Computed values

When Rb2NbSBr5 in I4mm is calculated with r²SCAN+rVV10, the 4p orbital population per Rb atom (occupied states) is 6.0, the centre of gravity of the occupied Rb 4p states with respect to the top of the valence band is -9.68 eV, the 4d orbital population per Nb atom (occupied states) is 3.7, the 3p orbital population per S atom (occupied states) is 4.4, the centre of gravity of the occupied S 3p states with respect to the top of the valence band is -1.70 eV and the 4p orbital population per Br atom (occupied states) is 5.4.
When Be3 Ta1 in R$\bar{3}$m, rhombohedral is calculated with DFT-r2SCAN, the 5d orbital population per Ta atom (occupied states) is 3.8 and the mean energy of the filled tantalum 5d states measured from the Fermi level is -1.92 eV.
When In1 Pt6 W1 in P4/mmm, tetragonal is calculated with DFT-r2SCAN, the 5p orbital population per In atom (occupied states) is 2.2 and the mean energy of the filled indium 5p states measured from the Fermi level is -5.06 eV.
We ran DFT-r2SCAN on Pd8CuGe2 in Immm and found that its 4d orbital population per Pd atom (occupied states) is 9.3, its mean energy of the filled palladium 4d states measured from the Fermi level is -2.82 eV, its 3d orbital population per Cu atom (occupied states) is 9.8, its mean energy of the filled copper 3d states measured from the Fermi level is -2.06 eV, its 4s orbital population per Ge atom (occupied states) is 1.4 and its mean energy of the filled germanium 4s states measured from the Fermi level is -9.41 eV.
We ran DFT-r2SCAN on Rh7Sn3 in C2/m and found that its 4d orbital population per Rh atom (occupied states) is 8.4, its mean energy of the filled rhodium 4d states measured from the Fermi level is -2.50 eV, its 5s orbital population per Sn atom (occupied states) is 1.3, its mean energy of the filled tin 5s states measured from the Fermi level is -8.40 eV, its 5p orbital population per Sn atom (occupied states) is 2.5 and its mean energy of the filled tin 5p states measured from the Fermi level is -4.31 eV.
We ran DFT-r2SCAN on Ba1 Ge2 Pt1 Si1 in I4mm, tetragonal and found that its 5p orbital population per Ba atom (occupied states) is 5.9, its mean energy of the filled barium 5p states measured from the Fermi level is -13.27 eV, its 5d orbital population per Pt atom (occupied states) is 9.0, its mean energy of the filled platinum 5d states measured from the Fermi level is -3.84 eV, its 4s orbital population per Ge atom (occupied states) is 1.6 and its mean energy of the filled germanium 4s states measured from the Fermi level is -8.27 eV.
When Co1 Ga1 Nb6 in Pm$\bar{3}$, cubic is calculated with DFT-r2SCAN, the 4d orbital population per Nb atom (occupied states) is 4.3, the mean energy of the filled niobium 4d states measured from the Fermi level is -2.09 eV, the 3d orbital population per Co atom (occupied states) is 7.6, the mean energy of the filled cobalt 3d states measured from the Fermi level is -2.37 eV, the 4s orbital population per Ga atom (occupied states) is 1.0 and the mean energy of the filled gallium 4s states measured from the Fermi level is -7.27 eV.
We ran DFT-r2SCAN on Cu2 Fe2 P4 Zr3 in P$\bar{3}$m1, trigonal and found that its 4d orbital population per Zr atom (occupied states) is 3.3, its mean energy of the filled zirconium 4d states measured from the Fermi level is -3.14 eV, its 3d orbital population per Fe atom (occupied states) is 6.9, its mean energy of the filled iron 3d states measured from the Fermi level is -2.64 eV, its 3d orbital population per Cu atom (occupied states) is 9.5 and its mean energy of the filled copper 3d states measured from the Fermi level is -4.85 eV.
When Sr3Al2TaO9 in P-3m1 is calculated with DFT-r2SCAN, the 3p orbital population per Al atom (occupied states) is 0.7, the mean energy of the filled aluminum 3p states measured from the Fermi level is -3.96 eV, the 5d orbital population per Ta atom (occupied states) is 2.4, the mean energy of the filled tantalum 5d states measured from the Fermi level is -3.96 eV, the 2p orbital population per O atom (occupied states) is 5.1 and the mean energy of the filled oxygen 2p states measured from the Fermi level is -2.33 eV.
We ran r²SCAN+rVV10 on Cs2 Li1 Np3 S8 in P1, triclinic and found that its 5p orbital population per Cs atom (occupied states) is 6.0, its centre of gravity of the occupied Cs 5p states with respect to the top of the valence band is -8.07 eV, its 6d orbital population per Np atom (occupied states) is 2.4, its 5f orbital population per Np atom (occupied states) is 3.9, its centre of gravity of the occupied Np 5f states with respect to the top of the valence band is -0.89 eV and its 3p orbital population per S atom (occupied states) is 4.6.
When In2 O9 Te3 in Pnma, orthorhombic is calculated with DFT-r2SCAN, the 5p orbital population per Te atom (occupied states) is 1.9, the centre of gravity of the occupied Te 5p states with respect to the top of the valence band is -4.36 eV, the 2p orbital population per O atom (occupied states) is 5.0 and the centre of gravity of the occupied O 2p states with respect to the top of the valence band is -2.90 eV.
When Al3 Ba1 Mg1 in I$\bar{4}$m2, tetragonal is calculated with DFT-r2SCAN, the 5p orbital population per Ba atom (occupied states) is 6.0, the mean energy of the filled barium 5p states measured from the Fermi level is -13.40 eV, the 3p orbital population per Al atom (occupied states) is 2.7 and the mean energy of the filled aluminum 3p states measured from the Fermi level is -2.17 eV.